| compound | system | theory | remark | result |
|---|---|---|---|---|
| a-Al2O3 with an OH site density of 7.2 sites/nm² | reaction O-H* + SiHCl3 → O-SiCl3* + H2, lateral cell area: 1.11 nm² | r²SCAN+rVV10 | this method missed its lab check on barriers; a higher saddle may lie on the way; includes a surface proton's move; one patch of a glass that a learned potential made; other bonds change too; the slab has a lower form | activation barrier from the adsorbed state 0.66 eV |
| hydroxylated (0001) surface of hexagonal La2O3 with 10.0 OH groups per nm² | reaction O-H* + MoCl5 → O-MoCl4* + HCl at a full inhibitor layer of butanethiol (bound by BuSH + OH* → C4H9S* + H2O; 5.8 per nm²), less one molecule per cell,, lateral cell area: 1.20 nm² | optB88-vdW//r²SCAN+rVV10 | not checked against measurements; the slab has a lower form; the surface has many forms, and lower ones may exist | energy of the separated products relative to the separated reactants -0.57 eV |
| a-HfO2 with an OH site density of 6.7 sites/nm² | reaction [C4H9S]* + HfCpCl3 → Cl* + [C4H9S]Hf(C5H5)Cl2 (HfCpCl3 = trichloro(cyclopentadienyl)hafnium) at a full inhibitor layer of butanethiol (bound by BuSH + OH* → C4H9S* + H2O; 3.3 per nm²), lateral cell area: 1.19 nm² | optB88-vdW//r²SCAN+rVV10 | not checked against measurements; one patch of a glass that a learned potential made | energy of the separated products relative to the separated reactants 0.29 eV |
| bare Cu(111) | reaction [C6H6N]* + RuCpEt(CO)2 → Et* + [C6H6N]Ru(C5H5)(CO)2 (RuCpEt(CO)2 = dicarbonyl(cyclopentadienyl)(ethyl)ruthenium) at a full inhibitor layer of aniline (bound by aniline → C6H6N* + ½ H2; 5.4 per nm²), 1.48 nm² cell, gas at 10 Pa | transition-state theory on rev-vdW-DF2//r²SCAN+rVV10 | not checked against measurements; a surface atom is drawn up, over an unknown barrier; an inhibitor lifts off the surface, over an unknown barrier; from a constrained structure, not a true saddle; the final products' energy is unknown; with estimated vibrations | common logarithm of the net per-site reaction rate in s⁻¹ at 150 °C, competition from other reactions ignored -36.0; common logarithm of the net per-site reaction rate in s⁻¹ at 250 °C, competition from other reactions ignored -29.4; common logarithm of the net per-site reaction rate in s⁻¹ at 350 °C, competition from other reactions ignored -25.0 |
| clean (100)-oriented TiN surface | reaction MoO2Cl2 → MoO2Cl* + Cl* at a full inhibitor layer of 1,2-ethanedithiol (bound by ethanedithiol → C2H5S2* + ½ H2; 3.4 per nm²), less one molecule per cell,, cell footprint 1.78 nm², gas pressure set to 10 Pa | transition-state theory on r²SCAN+rVV10 | not checked against measurements; an unconfirmed saddle; the reference layer relaxed to a lower form; with estimated vibrations | Arrhenius activation energy referenced to the adsorbed state at 400 °C 1.04 eV; log10 of the attempt frequency for reaction from the adsorbed state in s⁻¹ at 400 °C 13.2; log10 of the rate constant from the adsorbed state in s⁻¹ at 400 °C 5.4; log10 of the one-way (forward) rate per site in s⁻¹ at 400 °C, with no reverse reaction 4.1 |
| clean W(110) | reaction [C4H9S]* + MoCl5 → Cl* + [C4H9S]MoCl4 at a full inhibitor layer of butanethiol (bound by BuSH → C4H9S* + ½ H2; 6.1 per nm²), less one molecule per cell,, cell footprint 1.48 nm², gas pressure set to 10 Pa | transition-state theory on r²SCAN+rVV10 | not checked against measurements; from a constrained structure, not a true saddle; the adsorbed precursor is ionized, so this holds only at about one per cell; the reference layer relaxed to a lower form; the top may be a constrained point on the way into the layer; with estimated vibrations | log10 of the attempt frequency for reaction from the adsorbed state in s⁻¹ at 400 °C 12.2; log10 of the rate constant from the adsorbed state in s⁻¹ at 400 °C 4.4 |
| clean Ru(0001) | reaction Co(CO)3(NO) → Co(CO)2(NO)* + CO*, lateral cell area: 1.01 nm² | r²SCAN+rVV10 | the saddle may be that of another motion | dTS(Co–C) of the bond cleaved in the reaction 1.96 Å; lower bound on the imaginary frequency along the reaction coordinate at the transition state 43 cm⁻¹; ZPE(TS) − ZPE(separated reactants) -0.07 eV |
| hydroxylated monoclinic ZrO2(-111), with 4.5 bridging OH per nm², carrying the product of O-H* + Ru(EtCp)(NC4H4) → O-Ru(EtCp)* + pyrrole | H2 adsorbed, 1.33 nm² cell | HSE06-D3(BJ)//r²SCAN+rVV10 | not checked against measurements; the precursor's own reaction is doubtful | adsorption energy of the intact molecule, negative when bound -0.20 eV |
| a-SiO2 with an OH site density of 4.1 sites/nm² | reaction O-H* + ZrCp(NMe2)3 → O-Zr(C5H5)(NMe2)2* + HNMe2 (ZrCp(NMe2)3 = (cyclopentadienyl)tris(dimethylamido)zirconium) at a full inhibitor layer of (dimethylamino)trimethylsilane (bound by SiMe3(NMe2) + H* → SiC3H9* + C2H7N; 2.8 per nm²), less one molecule per cell,, cell footprint 1.45 nm², gas pressure set to 10 Pa | transition-state theory on r²SCAN+rVV10 | not checked against measurements; an unconfirmed saddle; one patch of a glass that a learned potential made; the separated products may be too high; the slab has a lower form; with estimated vibrations | common logarithm of the net per-site reaction rate in s⁻¹ at 150 °C, competition from other reactions ignored 3.6; common logarithm of the net per-site reaction rate in s⁻¹ at 250 °C, competition from other reactions ignored 2.3; common logarithm of the net per-site reaction rate in s⁻¹ at 350 °C, competition from other reactions ignored 1.4 |
| amorphous MoO3 with 4.1 OH per nm² (a model of molybdenum's native oxide), carrying the product of O-H* + Ru(EtCp)(NC4H4) → O-Ru(EtCp)* + pyrrole | reaction Ru(EtCp)* + H2 → RuH(EtCp)* + H* (with that H on an atom that held the fragment), cell footprint 1.46 nm², gas pressure set to 10 Pa | transition-state theory on r²SCAN+rVV10 | not checked against measurements; from a constrained structure, not a true saddle; one patch of a glass that a learned potential made; the precursor's own reaction is doubtful; the product can fall back, so it assumes a further step that takes 1 s; with estimated vibrations | common logarithm of the net per-site reaction rate in s⁻¹ at 150 °C, competition from other reactions ignored -7.8; common logarithm of the net per-site reaction rate in s⁻¹ at 250 °C, competition from other reactions ignored -8.3; common logarithm of the net per-site reaction rate in s⁻¹ at 350 °C, competition from other reactions ignored -8.6; common logarithm of the net per-site reaction rate in s⁻¹ at 450 °C, competition from other reactions ignored -8.9 |
| a-Ta2O5 with an OH site density of 4.7 sites/nm² | dicarbonyl(methylcyclopentadienyl)(nitrosyl)molybdenum adsorbed, lateral cell area: 1.27 nm² | r²SCAN+rVV10 | one patch of a glass that a learned potential made; the slab has a lower form | adsorption-induced dipole moment per cell, positive if its positive end points away from the surface -0.49 e Å; zero-point energy correction to the adsorption energy 0.04 eV; harmonic-limit adsorption entropy at 250 °C, 1 bar -211 J/(mol K) |
| a-Si3N4 with 4.3 NH2/nm² and 4.3 NH/nm² | reaction N-[C6H12BO2]* + HfCl4 → N-HfCl3* + [C6H12BO2]Cl at a full inhibitor layer of pinacolborane (bound by HBpin + H* → BC6H12O2* + H2; 1.7 per nm²), cell footprint 1.16 nm², gas pressure set to 10 Pa | transition-state theory on rev-vdW-DF2//r²SCAN+rVV10 | not checked against measurements; an unconfirmed saddle; its edge-sharing tetrahedra may be unusually reactive; one patch of a glass that a learned potential made; the slab has a lower form; with estimated vibrations | log10 of the rate constant from the adsorbed state in s⁻¹ at 250 °C -3.4 |
| O(0.5 ML, 3-fold hollow, 2×1)/W(110) versus a-HfO2 with 6.7 OH/nm² | initial uptake of MoO2Cl2 with no inhibitor, partial pressure of the precursor: 10 Pa | transition-state theory on rev-vdW-DF2//r²SCAN+rVV10 (no better than guessing on published processes) | this method missed its lab check on sticking probabilities; first steps on ideal surfaces, not a film's selectivity; one patch of a glass that a learned potential made; the limits are for a further step that takes 1 s or no time; this approach missed its lab check on selectivity | lower limit of log10 of the uptake rate on oxygen-covered tungsten over that on HfO2 at 550 °C -3.4; upper-bound estimate of lg[R(O-covered W)/R(HfO2)], T = 550 °C 0.4 |
| bare Mo(110) | triisobutylaluminium adsorbed on a full inhibitor layer of butanethiol (bound by BuSH → C4H9S* + ½ H2; 5.9 per nm²), less one molecule per cell,, 1.54 nm² cell, gas at 10 Pa | transition-state theory on r²SCAN+rVV10 | not checked against measurements; with estimated vibrations | base-10 logarithm of the equilibrium fractional coverage of the intact adsorbate at 250 °C, without reactions -10.1 |
| clean Co(0001) | reaction HfCpCl3 → Hf(C5H5)Cl2* + Cl* (HfCpCl3 = trichloro(cyclopentadienyl)hafnium), cell footprint 0.84 nm², gas pressure set to 10 Pa | transition-state theory on rev-vdW-DF2//r²SCAN+rVV10 | this method missed its lab check on sticking probabilities | Arrhenius activation energy referenced to the adsorbed state at 250 °C 0.02 eV; log10 of the rate constant from the adsorbed state in s⁻¹ at 250 °C 12.2; common logarithm of the rate coefficient for the reverse process (per second) at 250 °C 10.1; log10 of the one-way (forward) rate per site in s⁻¹ at 250 °C, with no reverse reaction 4.1 |
| bare cubic-phase TaN(100) with a distortion | inhibitor layer of ethanol (bound by EtOH → C2H5O* + ½ H2), lateral cell area: 1.54 nm² | r²SCAN+rVV10 | this method missed its lab check on layers' densities and losses; its electronic state is in doubt | reaction energy per additional molecule on increasing the coverage from 0 to 0.6 nm⁻² -2.03 eV |